Calculated properties

compound; space group; system; theory; remark; result
AlRu₂Nb; Fm3̄m; -1.6% [001] uniaxial strain; GGA-PBEsol; -; "density of states within about 0.2 eV of the Fermi level 0.083 states/eV per atom; energy relative to the unstrained cell 4.048 meV/atom; uniaxial stress, positive in tension -5.713 GPa"
Au₄Lu; I4/mmm; lattice fixed to that of LaAu₄; r2SCAN meta-GGA; -; density of states within about 0.2 eV of the Fermi level 0.390 states/eV per atom
CuPtMo₆; Pm3̄; -; GGA-PBEsol; -; "density of states within about 0.2 eV of the Fermi level 0.845 states/eV per atom; shear modulus (Hill average) 112.3 GPa; Young's modulus (Hill average) 296.3 GPa; elastic constant C11 507.6 GPa; elastic constant C12 156.5 GPa; elastic constant C44 82.58 GPa"
Ga₃Ca₂Ge; Cm; -; DFT-LDA; -; density of states within about 0.2 eV of the Fermi level 0.380 states/eV per atom
LaRu2Al2; I4/mmm; on the lattice of LaRu2Ga2; rMS-RPBEl; -; density of states within about 0.2 eV of the Fermi level 0.575 states/eV per atom
NbRh; P2/m; -; GGA-PBEsol; -; density of states within about 0.2 eV of the Fermi level 0.994 states/eV per atom
GaCoLaCa; F4̄3m; -; rSCAN; not the ground state; "density of states within about 0.2 eV of the Fermi level 0.646 states/eV per atom; mean Fermi velocity 3.876 10⁵ m/s; spin polarisation near the Fermi level 2.41 %; largest spin moment on one atom 1.709 μB"
Re2S3Se; Pm; -; r2SCAN+D3(BJ); -; density of states within about 0.2 eV of the Fermi level 0.272 states/eV per atom
Pt₃W; Pm3̄m; -; GGA-PBEsol; -; "density of states within about 0.2 eV of the Fermi level 1.594 states/eV per atom; mean Fermi velocity 2.894 10⁵ m/s"
Zr₅Ta₂; I4/mmm; -; HSE06 hybrid DFT; -; density of states within about 0.2 eV of the Fermi level 1.104 states/eV per atom
GaTiSi; Cmcm; at 9 GPa; HSE06 hybrid DFT; -; density of states within about 0.2 eV of the Fermi level 0.316 states/eV per atom
GaPdLa₂; P4/mmm; -; GGA-PBEsol; -; "density of states within about 0.2 eV of the Fermi level 0.659 states/eV per atom; mean Fermi velocity 3.694 10⁵ m/s; shear modulus (Hill average) 18.63 GPa; Young's modulus (Hill average) 51.17 GPa; elastic constant C11 93.49 GPa; elastic constant C12 48.88 GPa"
Zn₃AuPt₂; P4/mmm; at 4.5 GPa; r2SCAN meta-GGA; -; density of states within about 0.2 eV of the Fermi level 0.246 states/eV per atom
Nb2Zn; P4/nmm; -; GGA-PBEsol; -; "density of states within about 0.2 eV of the Fermi level 0.924 states/eV per atom; Drude plasma energy (mean over directions) 4.309 eV; Drude plasma energy (in the basal plane) 4.596 eV; Drude plasma energy (along c) 3.667 eV; resistivity times mean free path, ρλ (mean over directions) 10.60 10⁻¹⁶ Ω m²; resistivity times mean free path, ρλ (in the basal plane) 8.986 10⁻¹⁶ Ω m²"
Sc3GeSe2; Immm; -1.5% uniaxial strain along [100]; DFT-LDA; -; "density of states within about 0.2 eV of the Fermi level 0.356 states/eV per atom; energy relative to the unstrained cell 1.751 meV/atom; uniaxial stress, positive in tension -1.894 GPa"
Cu₅Pd; P6̄2m; -; DFT-LDA; -; density of states within about 0.2 eV of the Fermi level 0.340 states/eV per atom
V₂Nb₂C₃; R3m; -; r2SCAN+rVV10+SOC; -; density of states within about 0.2 eV of the Fermi level 0.547 states/eV per atom
SrZn2InGa; I4mm; -; HSEsol; -; density of states within about 0.2 eV of the Fermi level 0.318 states/eV per atom
NiIr; Pm3̄m; lattice fixed to that of IrAl; GGA-PBEsol; -; "density of states within about 0.2 eV of the Fermi level 1.408 states/eV per atom; mean Fermi velocity 3.509 10⁵ m/s; largest spin moment on one atom 0.000 μB"
Al₃Rh₂Mn; P4/mmm; -1.5% (001) biaxial strain; GGA-PBEsol; -; "density of states within about 0.2 eV of the Fermi level 0.470 states/eV per atom; spin polarisation near the Fermi level -41.73 %; largest spin moment on one atom 1.799 μB; energy relative to the unstrained cell 5.779 meV/atom; mean in-plane stress, positive in tension -4.838 GPa"
Rh₄Ti₂SiGe; Cmmm; -; GGA-PBEsol; -; density of states within about 0.2 eV of the Fermi level 0.469 states/eV per atom
AlYMg; P6₃/mmc; -; DFT-LDA; -; density of states within about 0.2 eV of the Fermi level 0.767 states/eV per atom
VMnF₆; R3̄; -; TASK; -; "density of states within about 0.2 eV of the Fermi level 0.550 states/eV per atom; spin polarisation near the Fermi level 100 %; largest spin moment on one atom 4.510 μB"
ZnNiPtTi; I4̄m2; uniaxial strain ∥ [100]: -2.25%, transverse dimensions constant; DFT-LDA; doubtful: the average over energy may be far from the value at the Fermi level itself, and can even change the other way; density of states within about 0.2 eV of the Fermi level 0.663 states/eV per atom
Cu₂RhSc; I4/mmm; -; MS2; -; "density of states within about 0.2 eV of the Fermi level 0.300 states/eV per atom; mean Fermi velocity 4.787 10⁵ m/s"
InAuZr; P6₃/mmc; -; GGA-PBEsol; -; "density of states within about 0.2 eV of the Fermi level 0.356 states/eV per atom; shear modulus (Hill average) 36.02 GPa; Young's modulus (Hill average) 98.61 GPa; elastic constant C11 195.0 GPa; elastic constant C12 132.8 GPa; elastic constant C13 67.81 GPa"
WTi₂; I4/mmm; +3% equibiaxial strain in (001), other strain components zero; HSE06 hybrid DFT; -; "density of states within about 0.2 eV of the Fermi level 1.057 states/eV per atom; mean Fermi velocity 2.964 10⁵ m/s; energy relative to the unstrained cell 29.28 meV/atom; mean in-plane stress, positive in tension 9.409 GPa"
AlFe₂Si; P4/mmm; -2.4% (100) biaxial strain; MS-B86bl; -; "density of states within about 0.2 eV of the Fermi level 0.757 states/eV per atom; mean Fermi velocity 2.923 10⁵ m/s; energy relative to the unstrained cell 16.32 meV/atom; mean in-plane stress, positive in tension -10.67 GPa"
NiTi₂La; P4/mmm; -; optB86b-vdW; -; density of states within about 0.2 eV of the Fermi level 1.419 states/eV per atom
AlSH; P6̄m2; -; HSE06 hybrid DFT; -; density of states within about 0.2 eV of the Fermi level 0.103 states/eV per atom
Al₃CuAg₂; Cmmm; -; HSE12s; -; density of states within about 0.2 eV of the Fermi level 0.290 states/eV per atom
ZrLaN₂; R3̄m; -; HSE06 hybrid DFT; -; "density of states within about 0.2 eV of the Fermi level 0.225 states/eV per atom; mean Fermi velocity 8.393 10⁵ m/s"